- single Mo adatom at a close-packed Mo(110) step with Co occupying half of the edge sites in alternation: GGA-PBEsol (remark: the added element's arrangement is assumed) shortest distance to an Mo atom at the bottom of the step 2.37 Å, Bader atomic charge at the step foot -0.08 e, Hirshfeld spin moment, absolute value, at the step's foot 0.02 Bohr magnetons